Computed values

Task: estimate the DFT (r2SCAN) result for an In atom (bonded to 6 O at 2.06 to 2.49 Å) in a-InGaZnO₄ cooled at a rate of 270 × 10¹² K/s (quenched, defect-free, sample ID 5) (remark: such values missed their lab check, which had only other elements; a learned potential made the glass).
Answer: quadrupole coupling C_Q of ¹¹⁵In -226 MHz and field-gradient asymmetry η 0.59